PBE run on Zr3RuW2Si3 in Amm2 finished: average distance from W to its 12 nearest neighbors = 2.883 Å